Simulation summary

Y3Ni2Ag3 (P-62m) (-2% biaxial strain in the (0001) plane) was studied in DFT-r2SCAN (remark: doubtful: the average over energy may be far from the value at the Fermi level itself, and can even change the other way), where its D(E) averaged from about 0.2 eV below to about 0.2 eV above E_F equals 0.653 states/eV per atom. Al3RhCa4 (Pmm2) was studied in DFT-r2SCAN, where its D(E) averaged from about 0.2 eV below to about 0.2 eV above E_F equals 0.573 states/eV per atom. ordered Hf0.5Zr0.5Fe2 (F-43m) (+2% [001] uniaxial strain, lateral dimensions fixed) was studied in DFT-HSE06, where its D(E) averaged from about 0.2 eV below to about 0.2 eV above E_F equals 0.358 states/eV per atom, its spin polarisation in the vicinity of the Fermi level equals 27.31 % and its highest spin magnetic moment among all atomic sites equals 2.796 μ_B. Within SCAN, NiCoHfSi3 (R3m) ((0001) biaxial strain, ε = +1.5%) is found to have a D(E) averaged from about 0.2 eV below to about 0.2 eV above E_F of 0.341 states/eV per atom. ordered PbTe0.5Se0.5 (P4/mmm) (at the lattice parameters of Ba2TeSe) was studied in DFT (LDA), where its D(E) averaged from about 0.2 eV below to about 0.2 eV above E_F equals 0.648 states/eV per atom and its Fermi velocity averaged over the Fermi surface equals 3.577 10⁵ m/s. Within DFT-HSE06, MoV2Ge2 (P4/mbm) is found to have a D(E) averaged from about 0.2 eV below to about 0.2 eV above E_F of 0.529 states/eV per atom, a Voigt–Reuss–Hill shear modulus of 105.2 GPa, an E_Hill of 269.5 GPa, a second-order elastic constant C11 of 342.9 GPa, a second-order elastic constant C12 of 195.6 GPa and a second-order elastic constant C13 of 123.9 GPa. Within DFT-HSE06, Al5TaTi4 (P4/mmm) ((001) biaxial strain, ε = +1.6%) is found to have a D(E) averaged from about 0.2 eV below to about 0.2 eV above E_F of 0.469 states/eV per atom. Within HSE12s, Zn2MoTi2Zr (Cmmm) (+3% [001] uniaxial strain, lateral dimensions fixed) is found to have a D(E) averaged from about 0.2 eV below to about 0.2 eV above E_F of 0.779 states/eV per atom, an E(ε) − E(0) of 8.620 meV per atom and a uniaxial stress σ (positive in tension) of 4.964 GPa. TiRu2VN4 (P3m1) was studied in WC (remark: doubtful: the average over energy may be far from the value at the Fermi level itself, and can even change the other way), where its D(E) averaged from about 0.2 eV below to about 0.2 eV above E_F equals 0.406 states/eV per atom. NiCo3Ti2SiGe3 (P1) (uniaxial strain ε = -2% along [100]) was studied in DFT (LDA), where its D(E) averaged from about 0.2 eV below to about 0.2 eV above E_F equals 0.765 states/eV per atom. D1a Ni4Mo (+1.5% [110] uniaxial strain, lateral dimensions fixed) was studied in SCAN+rVV10, where its D(E) averaged from about 0.2 eV below to about 0.2 eV above E_F equals 0.982 states/eV per atom. hexagonal TiB2 was studied in DFT-PBEsol, where its D(E) averaged from about 0.2 eV below to about 0.2 eV above E_F equals 0.134 states/eV per atom. rhombohedral CoLaO3 was studied in DFT-PBEsol, where its D(E) averaged from about 0.2 eV below to about 0.2 eV above E_F equals 0.502 states/eV per atom. Cu2Pt3Ba (P6/mmm) (uniaxial strain ε = -1.2% along [0001]) was studied in mBEEF, where its D(E) averaged from about 0.2 eV below to about 0.2 eV above E_F equals 0.540 states/eV per atom. FeNb8 (Fmmm) was studied in DFT-PBEsol, where its D(E) averaged from about 0.2 eV below to about 0.2 eV above E_F equals 0.982 states/eV per atom, its Voigt–Reuss–Hill shear modulus equals 48.88 GPa, its E_Hill equals 135.1 GPa, its ν_VRH equals 0.382, its longitudinal sound velocity v_l (polycrystalline) equals 5.382 km s⁻¹ and its S-wave velocity of the polycrystalline material equals 2.348 km s⁻¹. CdBi2O6 (P-31m) was studied in WC, where its D(E) averaged from about 0.2 eV below to about 0.2 eV above E_F equals 0.351 states/eV per atom. Sn2InCuO6 (R3) (-4.5% [0001] uniaxial strain, lateral dimensions fixed) was studied in DFT (LDA), where its D(E) averaged from about 0.2 eV below to about 0.2 eV above E_F equals 0.725 states/eV per atom. Sn2In3Ni4Sb (P3m1) (at the lattice parameters of Pd4In3Sn2Sb) was studied in revTPSS, where its D(E) averaged from about 0.2 eV below to about 0.2 eV above E_F equals 0.453 states/eV per atom. InFe6Si (R-3m) was studied in DFT-r2SCAN, where its D(E) averaged from about 0.2 eV below to about 0.2 eV above E_F equals 0.576 states/eV per atom, its spin polarisation in the vicinity of the Fermi level equals -42.20 % and its highest spin magnetic moment among all atomic sites equals 2.674 μ_B. Cu4IrTa (F-43m) was studied in optB86b-vdW, where its D(E) averaged from about 0.2 eV below to about 0.2 eV above E_F equals 0.232 states/eV per atom. NiRuW2 (P4/mmm) was studied in DFT-HSE06, where its D(E) averaged from about 0.2 eV below to about 0.2 eV above E_F equals 0.358 states/eV per atom and its Fermi velocity averaged over the Fermi surface equals 7.596 10⁵ m/s. ZnMgPb2Te4 (Pmmm) was studied in WC, where its D(E) averaged from about 0.2 eV below to about 0.2 eV above E_F equals 0.244 states/eV per atom. Within DFT-HSE06, GaCo4Y4 (C2/m) (remark: doubtful: it relaxed to a cell whose proportions differ from the given one's by over 8%) is found to have a D(E) averaged from about 0.2 eV below to about 0.2 eV above E_F of 0.400 states/eV per atom. Within BLYP, IrFeTaTi (F-43m) is found to have a D(E) averaged from about 0.2 eV below to about 0.2 eV above E_F of 0.836 states/eV per atom, a Fermi velocity averaged over the Fermi surface of 3.311 10⁵ m/s, a spin polarisation in the vicinity of the Fermi level of 28.76 % and a highest spin magnetic moment among all atomic sites of 1.654 μ_B. PtNbSe2Te2 (P-3m1) was studied in DFT (LDA), where its D(E) averaged from about 0.2 eV below to about 0.2 eV above E_F equals 0.481 states/eV per atom. AlCuRu2 (P2/m) was studied in LAK, where its D(E) averaged from about 0.2 eV below to about 0.2 eV above E_F equals 0.901 states/eV per atom. Within rev-vdW-DF2, Nb3B4 (Immm) ((010) biaxial strain, ε = +0.8%) is found to have a D(E) averaged from about 0.2 eV below to about 0.2 eV above E_F of 0.296 states/eV per atom. RuRbS2 (C2/c) (at a pressure of 1.5 GPa) was studied in DFT-PBEsol (remark: doubtful: the average over energy may be far from the value at the Fermi level itself, and can even change the other way), where its D(E) averaged from about 0.2 eV below to about 0.2 eV above E_F equals 0.595 states/eV per atom. Within DFT-r2SCAN, Al4CuRu2 (R-3m) is found to have a D(E) averaged from about 0.2 eV below to about 0.2 eV above E_F of 0.249 states/eV per atom. Pd4OsSc5 (P4/mmm) was studied in DFT-r2SCAN, where its D(E) averaged from about 0.2 eV below to about 0.2 eV above E_F equals 0.483 states/eV per atom, its Voigt–Reuss–Hill shear modulus equals 51.46 GPa, its E_Hill equals 136.3 GPa, its second-order elastic constant C11 equals 206.8 GPa, its second-order elastic constant C12 equals 89.73 GPa and its second-order elastic constant C13 equals 96.14 GPa. Within DFT-r2SCAN, ordered LuW0.5Mo0.5 (P4mm) ((100) biaxial strain, ε = -1%) is found to have a D(E) averaged from about 0.2 eV below to about 0.2 eV above E_F of 0.703 states/eV per atom, a Fermi velocity averaged over the Fermi surface of 3.751 10⁵ m/s, an E(ε) − E(0) of 3.072 meV per atom and an average in-plane stress (σ_xx + σ_yy)/2 (tensile > 0) of -2.119 GPa. Pt4ZrHfTi2La2 (C222) was studied in DFT-r2SCAN, where its D(E) averaged from about 0.2 eV below to about 0.2 eV above E_F equals 0.768 states/eV per atom, its Voigt–Reuss–Hill shear modulus equals 38.73 GPa, its E_Hill equals 105.2 GPa, its ν_VRH equals 0.358, its longitudinal sound velocity v_l (polycrystalline) equals 4.045 km s⁻¹ and its S-wave velocity of the polycrystalline material equals 1.902 km s⁻¹.